First-principles data

gaseous NtBu, name: tert-butylnitrene by ωB97M-V//ωB97X-D3(BJ) → change in the cation's energy on relaxing from the neutral's geometry (the cation is rearranged) -4.03 eV, change in the anion's energy on relaxing from the neutral's geometry -0.10 eV
gaseous pyridine by ωB97M-V//ωB97X-D3(BJ) → change in the cation's energy on relaxing from the neutral's geometry -0.49 eV